Calculated properties

Crystal  Symmetry  measured  Functional  Remark  Formation enthalpy [eV atom⁻¹]
monoclinic MoN  #12  MoN (phase not stated): formation enthalpy = -70 kJ/mol, or -0.363 eV/atom  LDA  doubtful: it includes the strain energy of another functional's geometry  -0.68
ReMoO6  Amm2  -  PBE  doubtful: it includes the strain energy of another functional's geometry  -1.72
cubic NiS  #225  NiS (α): formation enthalpy = -82 kJ/mol, or -0.425 eV/atom  MACE-MPA-0 (machine-learned potential)  -  -0.20
hexagonal LiFe$_6$P$_4$  #187  -  LDA  doubtful: it relaxed to a cell whose proportions differ from the given one's by over 8%  -0.75
tetragonal FeCo$_3$PtNi$_3$  #99  -  PET-OMat-S (machine-learned potential)  -  -0.05
orthorhombic ordered AlP$_{0.4}$As$_{0.4}$Sb$_{0.2}$  #44  -  WC  doubtful: it includes the strain energy of another functional's geometry  -0.42
δ-TaN  Fm-3m  TaN (phase not stated): formation enthalpy = -252.3 kJ/mol (298 K)  TPSS  -  -0.89
tetragonal InGe  #119  -  PET-OMAD-S (machine-learned potential)  -  0.16